DFT results

amorphous oxide with a metal composition of In:Ga:Zn = 1:3:6, Zn atom (neighbours O at 1.92, 1.93, 2.13 and 2.18 Å; nearest metal Zn at 2.86 Å; 2.14 Å from the defect) at an O vacancy (charge +1; the missing O was bonded to 1 Ga and 3 Zn; nearest metals Ga at 1.8 Å, Zn at 1.9 Å, Zn at 2.1 Å, Zn at 2.6 Å and Ga at 3.1 Å)
functional: HSE06 on r2SCAN geometries
remark: not checked against measurements; a learned potential made the glass; the isotropic part lacks core polarization; this form is never the stable one in HSE06
zinc-67 isotropic hyperfine constant: 35.5 MHz
principal value of A(⁶⁷Zn) with the smallest magnitude: 33.5 MHz
⁶⁷Zn hyperfine coupling A_yy (intermediate-magnitude principal value): 33.7 MHz
⁶⁷Zn hyperfine principal value (largest in magnitude): 39.5 MHz

a-InGaZnO4, Zn atom (neighbours O at 1.96, 2.01 and 2.10 Å; nearest metal Ga at 2.71 Å; 1.61 Å from the defect) at an O vacancy (charge +1; the missing O was bonded to 1 In, 1 Ga and 2 Zn; nearest metals Zn at 1.6 Å, Ga at 1.9 Å, Zn at 2.3 Å, In at 3.0 Å and Ga at 3.2 Å)
functional: r²SCAN
remark: not checked against measurements; a learned potential made the glass; the structure isn't a minimum in HSE06; the isotropic part lacks core polarization; this form is never the stable one in HSE06
zinc-67 isotropic hyperfine constant: 262 MHz
principal value of A(⁶⁷Zn) with the smallest magnitude: 252 MHz
⁶⁷Zn hyperfine coupling A_yy (intermediate-magnitude principal value): 255 MHz
⁶⁷Zn hyperfine principal value (largest in magnitude): 279 MHz

a-Ga-Zn-O (cation ratio Ga:Zn = 1:5), Zn atom (neighbours O at 1.88, 1.98 and 2.04 Å; H at 1.60 Å; nearest metal Zn at 2.79 Å; 1.6 Å from the defect) at an O vacancy holding one H (charge 0; as H on metal; the missing O was bonded to 4 Zn; nearest metals Zn at 1.7 Å, Zn at 2.1 Å, Zn at 2.2 Å, Zn at 2.7 Å and Ga at 3.2 Å)
functional: LAK on r2SCAN geometries
remark: not checked against measurements; a learned potential made the glass; it may ionize in a larger cell; the isotropic part lacks core polarization; this form is never the stable one in HSE06
zinc-67 isotropic hyperfine constant: 68.4 MHz
principal value of A(⁶⁷Zn) with the smallest magnitude: 65.3 MHz
⁶⁷Zn hyperfine coupling A_yy (intermediate-magnitude principal value): 65.5 MHz
⁶⁷Zn hyperfine principal value (largest in magnitude): 74.4 MHz

a-Ga-Zn-O (cation ratio Ga:Zn = 1:1), Zn atom (neighbours O at 1.94, 1.97, 1.97 and 2.04 Å; nearest metal Zn at 2.97 Å; 2.79 Å from the defect) at interstitial H (charge 0; as H on metal; nearest metals Zn at 1.8 Å, Zn at 1.9 Å, Zn at 2.2 Å, Zn at 2.6 Å and Zn at 2.8 Å)
functional: LAK on r2SCAN geometries
remark: a learned potential made the glass; the structure isn't a minimum in HSE06; the isotropic part lacks core polarization; this form is never the stable one in HSE06
zinc-67 isotropic hyperfine constant: -7.0 MHz
principal value of A(⁶⁷Zn) with the smallest magnitude: -6.2 MHz
⁶⁷Zn hyperfine coupling A_yy (intermediate-magnitude principal value): -7.0 MHz
⁶⁷Zn hyperfine principal value (largest in magnitude): -7.8 MHz

amorphous Ga-Zn oxide (Ga:Zn = 1:2), Zn atom (neighbours O at 1.91, 1.98, 2.00 and 2.04 Å; nearest metal Zn at 2.73 Å; 3.41 Å from the defect) at interstitial H (charge 0; as H on metal; nearest metals Zn at 1.7 Å, Ga at 1.9 Å, Ga at 2.7 Å, Zn at 2.9 Å and Ga at 2.9 Å)
functional: LAK on r2SCAN geometries
remark: a learned potential made the glass; the structure isn't a minimum in HSE06; the isotropic part lacks core polarization; this form is never the stable one in HSE06
zinc-67 isotropic hyperfine constant: -7.8 MHz
principal value of A(⁶⁷Zn) with the smallest magnitude: -6.6 MHz
⁶⁷Zn hyperfine coupling A_yy (intermediate-magnitude principal value): -8.0 MHz
⁶⁷Zn hyperfine principal value (largest in magnitude): -8.8 MHz